reaction Ru(cyclo[CCHCHCHCHCH])(chd)* → Ru(chd)* + cyclo[CCHCHCHCHCH]* on Al-terminated RuAl(100), chd: 1,3-cyclohexadiene; rev-vdW-DF2 (remark: this method puts whole depositions too far uphill); reaction energy with each species adsorbed separately: 0.25 eV
InGaZnO4 (indium gallium zinc oxide) [P2/m], Zn-site vacancy, cation-ordered phase, lowest-total-energy configuration at each defect charge; hybrid DFT (HSE06) (remark: not checked against measurements); formation enthalpy change ΔH_f of the defect (q = -2, E_F = E_VBM) at -1.5% hydrostatic volumetric strain: -33 meV; formation enthalpy change ΔH_f of the defect (q = -2, E_F = E_VBM) at +1.5% hydrostatic volumetric strain: 6 meV; formation enthalpy change of the defect in charge state -2 with -2% equibiaxial strain in the (001) plane, Fermi energy at the valence-band edge: 249 meV; formation enthalpy change of the defect in charge state -2 with +2% equibiaxial strain in the (001) plane, Fermi energy at the valence-band edge: -325 meV; formation energy relative to the unstrained crystal at -1% strain under [100] uniaxial stress, charge -2, Fermi energy at the valence band edge: 38 meV; formation energy relative to the unstrained crystal at +1% strain under [100] uniaxial stress, charge -2, Fermi energy at the valence band edge: -40 meV
gas-phase reaction HfCpF3 → HfCpF2 + F; ωB97M-V//PBE0-D3(BJ) (remark: not checked against measurements); bond-breaking enthalpy at 298 K: 650.8 kJ/mol; reaction Gibbs free energy at 298 K and 1 bar: 601 kJ/mol; reaction Gibbs free energy at 500 K and 1 bar: 568 kJ/mol; reaction Gibbs free energy at 700 K and 1 bar: 535 kJ/mol
two-atom system of uncharged Se and Sb in free space, lowest-energy state found, classical scattering from the repulsive branch, as a function of c.m. collision energy; scalar-relativistic ωB97M-V (remark: not checked against measurements); diffusion cross section at 100 eV: 4.92 Å²; diffusion cross section at 300 eV: 3.10 Å²; diffusion cross section at 1000 eV: 1.74 Å²; diffusion cross section at 3000 eV: 0.904 Å²
orthorhombic Pca2₁ HfO2, (011) thin film under +2% biaxial strain; DFT (PBEsol) (remark: not checked against measurements); theoretical energy gap: 4.3 eV
two-atom system of uncharged Sc and W in free space, b = 0 trajectory on the lowest electronic state found, as a function of relative translational energy; scalar-relativistic Hartree-Fock (remark: not checked against measurements; lacks spin-orbit coupling, which matters here); closest-approach distance at 10 eV: 1.621 Å; closest-approach distance at 30 eV: 1.357 Å; closest-approach distance at 100 eV: 1.078 Å
a-InGaZnO (In:Ga:Zn = 10:1:1), O atom (neighbours In at 2.07 Å (which has 5 O), In at 2.14 Å (6 O), In at 2.15 Å (5 O), In at 2.19 Å (6 O)), quenched, defect-free, sample ID 1, 1 eV broadening applied, energy calibrant: measured ZnO peak; LAK with a full core hole on r2SCAN geometries (remark: not checked against measurements; a learned potential made the glass); cross section at the 1st of 4 maxima in the O K-edge NEXAFS spectrum: 0.95 Mb; σ_peak (O K-edge, 2nd of 4 peaks): 0.67 Mb; photoabsorption cross-section σ at the 3rd of 4 O K-edge peaks: 0.72 Mb; O K-edge absorption cross section at the 4th of 4 peaks: 0.66 Mb
the reaction SiHF3* → SiHF2* + F* on Si-terminated NbSi2(10-12); rev-vdW-DF2; breaking Si-F bond distance at the TS: 2.67 Å; magnitude of the TS imaginary frequency with the slab atoms held fixed: 400 cm-1; net adsorbate charge at the transition state from Bader analysis: -1.06 e; zero-point energy correction to the forward activation energy: -0.08 eV